Calculations on monoclinic SnCu2SeS2 (space group Cc, No. 9) with r2SCAN+rVV10 yield a D_calc of 5.20 g cm⁻³, an E_hull (compound itself excluded from the hull) of 21 meV/atom and a cohesive energy of 3.81 eV per atom.
Calculations on a neutral Se vacancy in Pt5Se4 (space group P21/c) with r2SCAN yield a ΔM_tot per vacancy of 0.00 Bohr magnetons.
Calculations on Sc17WMo3O36 (space group P1) with r2SCAN (remark: the magnetic order is undecided) yield a net magnetic moment μ of 0.1 Bohr magnetons per atom.
With r2SCAN+rVV10, we obtain for the monoclinic InBa4I3 (010) surface (space group P2/c, No. 13) a specific surface energy of 0.3 J m⁻².